Calculated properties

* monoclinic hafnium dioxide (P21/c, No. 14), Ni on the Hf site (NiHf), charge state -1, total spin 1/2, approximate point group C1: DD-PBE0 on HSE06 geometries (remark: the ground state is unsure) spin population summed over all Hf atoms 0.01 electrons, spin population summed over all Ni atoms 0.99 electrons, spin population summed over all O atoms -0.01 electrons